{"compound": "Sr2Cu2ZrSe5", "space_group": "C2/m", "method": "HLE16", "hole eff. mass (directional harmonic avg.) [mₑ]": 0.687}
{"compound": "Cs2CdSnI6", "space_group": "Fm-3m", "method": "DFT (r2SCAN)", "hole eff. mass (directional harmonic avg.) [mₑ]": 0.444}
{"compound": "tetragonal BeAg₂GeS₄", "space_group": "No. 121", "method": "DFT (r2SCAN)", "remark": "doubtful", "hole eff. mass (directional harmonic avg.) [mₑ]": 0.448}
{"compound": "K2Ag2ThS4", "space_group": "C2/m", "method": "optB86b-vdW", "remark": "doubtful", "hole eff. mass (directional harmonic avg.) [mₑ]": 0.842}